Calculated properties

P segregated at the Σ9 (114)[11̄0] symmetric tilt grain boundary in bcc W, one solute atom per 0.85 nm² by RPBE (remark: the same calculation in r2SCAN missed its lab check) -> energy change on moving the solute from a substitutional site in bulk W to the most stable segregation site -2.75 eV